When the initial uptake of (cyclopentadienyl)tris(dimethylamido)hafnium with no inhibitor on bare Cu(111) versus hydroxylated monoclinic ZrO2(-111), with 4.5 bridging OH per nm² (precursor pressure of 10 Pa) is calculated with transition-state theory on optB88-vdW//r2SCAN+rVV10 (no better than guessing on published processes) (remark: r2SCAN+rVV10 missed its lab check on sticking probabilities; first steps on ideal surfaces, not a film's selectivity; this approach missed its lab check on selectivity; uptake on Cu(111) may be too high), the log10 uptake rate on Cu(111) minus log10 uptake rate on ZrO2 at 150 °C is -0.1, the log10 uptake rate on Cu(111) minus log10 uptake rate on ZrO2 at 250 °C is -0.7 and the log10 uptake rate on Cu(111) minus log10 uptake rate on ZrO2 at 350 °C is -0.9.